DFT results

compound & space group & case & observed & theory & remark & result \\
\hline
CoMnNa$_2$As$_2$ & P$\bar{4}$m2 & - & - & DFT (PBE) & doubtful & density of states within about 0.2 eV of the Fermi energy 0.571 states/eV per atom; near-E$_F$ spin polarization 35.78 %; largest atomic spin magnetic moment 2.929 μB \\
Ge$_5$SnN$_8$ & R$\bar{3}$m & - & - & DFT (PBEsol) & - & cell volume per atom 10.5 Å^3/atom \\
Pt2IrIn & P4/mmm & - & - & r2SCAN meta-GGA & - & theoretical electronic band gap 0.00 eV \\
Ti$_2$CaSrO$_6$ & I$\bar{4}$2m & +1.5% shear strain between [100] and [001] & - & DFT (PBEsol) & - & theoretical smallest valence-to-conduction band gap at the same k-point 2.307 eV \\
SnAuLi$_2$ & F$\bar{4}$3m & at 6 GPa & - & PBEsol+D3(BJ) & - & density of states within about 0.2 eV of the Fermi energy 0.222 states/eV per atom; average Fermi velocity 11.35 10⁵ m/s \\
Ti$_2$SrPbO$_6$ & P4/mmm & +4.5% shear strain between [110] and [001] & - & AM05 & - & theoretical smallest valence-to-conduction band gap at the same k-point 1.918 eV \\
Sn$_2$PdAgNi$_4$ & R3m & - & - & DFT (PBEsol) & - & cell volume per atom 14.1 Å^3/atom \\
AlBN$_2$ & P$\bar{3}$m1 & at 6 GPa & - & PBE+D3(BJ) & - & theoretical electronic band gap 1.30 eV \\
body-centered cubic metallic lithium & - & - & shear modulus 4.24 GPa (bcc, 298 K), Young's modulus 11.5 GPa (bcc), Poisson's ratio 0.36 (bcc) & PET-MAD-S 1.6 (machine-learned potential) & - & G$_H$ 4.48 GPa; Hill Young's modulus E$_H$ 11.94 GPa; relative energy vs. the R$\bar{3}$m polymorph 6.07 meV per atom; Voigt-Reuss-Hill Poisson ratio ν$_{VRH}$ 0.332 \\
Mo$_3$Ta$_2$HfC$_6$ & Pm & - & - & PET-OMat-S (machine-learned potential) & - & cell volume per atom 11.0 Å^3/atom \\
scandium orthoaluminate & Cm & - & - & DFT (PBEsol) & - & theoretical smallest valence-to-conduction band gap at the same k-point 4.246 eV \\
MoWTe$_4$ & - & ultrathin sheet & - & optB86b-vdW & - & ionization potential (IP) 4.95 eV \\
GaScO$_3$ & R3c & - & - & DFT (PBEsol) & - & theoretical electronic band gap 3.68 eV \\
SnBi$_2$ZnO$_6$ & R3 & - & - & DFT-LDA & doubtful: it includes the strain energy of another functional's geometry & ΔH$_f$ -1.76 eV per atom \\
AlIn$_5$P$_6$ & P$\bar{4}$m2 & - & - & DFT (PBEsol) & - & electron band mass 0.08 m0 \\
BaCaTi2O6 & P4/mmm & +0.8% uniaxial strain along [110] & - & CHGNet 0.3.0 (machine-learned potential) & - & cell volume per atom 12.5 Å^3/atom \\
Zn$_5$Mg$_3$Se$_8$ & Pm & - & - & DFT (PBEsol) & - & ΔH$_f$ -0.86 eV per atom \\
Ti4CrN5 & Immm & - & - & DFT (PBEsol) & - & ΔH$_f$ -1.68 eV per atom \\
Hf3Zr2TiN6 & Cm & - & - & MACE-MPA-0 (machine-learned potential) & - & cell volume per atom 11.6 Å^3/atom \\
AgZnCrF6 & P42nm & - & - & PBE+U & - & ΔH$_f$ -2.46 eV per atom \\
GeSiO$_4$ & C2 & at 12 GPa & - & rigid-ion Morse (force field) & - & cell volume per atom 12.4 Å^3/atom \\
titanium nitride fluoride & F$\bar{4}$3m & - & - & DFT (PBE) & doubtful: it includes the strain energy of another functional's geometry & ΔH$_f$ -1.83 eV per atom \\
AlGa$_2$As$_3$ & P3m1 & - & - & MACE-MPA-0 (machine-learned potential) & - & elastic stiffness constant C$_{44}$ 29.30 GPa \\
Sb$_3$O$_7$F & Cmmm & -1% biaxial strain in the (010) plane & - & DFT (PBE) & - & cell volume per atom 12.2 Å^3/atom \\
AlGa$_2$InO$_6$ & R3 & +3.38% shear strain between [0001] and [11-20] & - & DFT (PBEsol) & - & energy difference ΔE with respect to the unstrained lattice 2.849 meV per atom; σ$_{shear}$ 2.614 GPa \\
cubic perovskite lead metastannate & - & - & PbSnO3 (phase not stated): density 8.1 g/cm³ & DFT (PBE) & - & density ρ 8.855 g/cm^3; ⟨d$_{NN}$⟩ 2.233 Å; unit cell dimension a 4.124 Å; mean bond length between the Pb site and its 12 nearest neighbours 2.916 Å \\
Cd$_3$SeTe$_2$ & P3m1 & - & - & HSE06@PBE & - & theoretical smallest valence-to-conduction band gap at the same k-point 1.074 eV \\
Ta3NbO10 & Pmm2 & +2% biaxial strain in the (100) plane, other dimensions held & - & DFT (PBEsol) & - & theoretical smallest valence-to-conduction band gap at the same k-point 2.433 eV \\
SnPbF$_2$I$_2$ & P4mm & - & - & GLLB-SC & - & hole effective mass (harmonic mean over directions) 1.169 m0 \\
TiHfSr$_2$O$_6$ & P4/m & -1.5% biaxial strain in the (001) plane & - & DFT (PBE) & - & hole effective mass (harmonic mean over directions) 1.258 m0; energy difference ΔE with respect to the unstrained lattice 5.839 meV per atom; half-trace of the in-plane stress tensor (compression negative) -4.597 GPa \\
Sn$_6$C$_5$Ge & Cm & - & - & PET-OMat-S (machine-learned potential) & - & G$_H$ 64.29 GPa; Hill Young's modulus E$_H$ 157.2 GPa \\
NiPtHf$_2$Si$_4$ & Pm & - & - & DFT (PBE) & - & density of states within about 0.2 eV of the Fermi energy 0.330 states/eV per atom \\